Formula & Symmetry & Functional & Result \\
\hline
monoclinic BeH2Br2 & C2/c, #15 & r²SCAN+rVV10 shifted to the HSE06 gap & photon energy at which the direct absorption coefficient reaches 1 μm⁻¹ 6.20 eV; theoretical E_onset − Eg 0.68 eV; photon energy at which the direct absorption coefficient reaches 10 μm⁻¹ 7.65 eV; linear absorption coefficient (direct transitions, 589 nm) 0.00 per μm; maximum theoretical PV efficiency for a 0.5-micrometer-thick absorber (direct absorption only) 0.0 % \\
orthorhombic Pd2Mg3Ba & Cmcm, #63 & r²SCAN & maximum ρλ over the transport axes 26.6 ×10⁻¹⁶ Ω m² \\
Sr2GeSb2 & P21/c & r²SCAN+rVV10 & ⟨V_Bader⟩(Sr) 21.0 Å³; ⟨V_Bader⟩(Ge) 25.5 Å³; ⟨V_Bader⟩(Sb) 46.7 Å³ \\
monoclinic Tl2PaPo3 & C2/m, #12 & r²SCAN+rVV10 & magnetic moment on the protactinium atom 1.05 Bohr magnetons \\
V3Mo2Cr2 & C2/m & r²SCAN & ħω_p 4.81 eV; rms band velocity at the Fermi level 4.17 ×10⁵ m/s; λ × ρ0 9.76 ×10⁻¹⁶ Ω m²; lowest Drude plasma frequency 3.84 eV; maximum plasma frequency 5.81 eV; ρλ product along the best axis 6.82 ×10⁻¹⁶ Ω m² \\
orthorhombic PtPd5Ti6 & Immm, #71 & r²SCAN & ΔHf -0.62 eV atom⁻¹ \\
monoclinic MgCa2N2 & P21/c, #14 & r²SCAN & [101] hole mass 0.61 m0; mh* (∥ b) 5.4 m0; [10−1] hole mass 5.4 m0 \\
InGeTe3 & P-31m & r²SCAN+rVV10 & density-of-states mass of conduction electrons 0.49 m0; conduction band effective density of states Nc at 300 K 8.5e+18 per cm³; energy separation to the next conduction band 0.06 eV; valence-band hole effective mass 0.50 m0; effective hole mass for density of states calculations 2.2 m0; hole effective density of states (Nv) at 300 K 8.1e+19 per cm³ \\
orthorhombic InCoLa4Sb & Cmcm, #63 & r²SCAN & ΔHf -0.63 eV atom⁻¹ \\
rhombohedral EuBN2 & R-3c, #167 & r²SCAN & ΔHf -1.27 eV atom⁻¹ \\
orthorhombic Fe3MnB4 & Pmm2, #25 & r²SCAN & avg. Im ε_inter for λ from 800 to 2500 nm 30 \\
rhombohedral AcBaSbTe & R3m, #160 & r²SCAN+rVV10 & ⟨V_Bader⟩(Ba) 29.9 Å³; ⟨V_Bader⟩(Ac) 28.7 Å³; ⟨V_Bader⟩(Sb) 53.1 Å³; ⟨V_Bader⟩(Te) 52.6 Å³ \\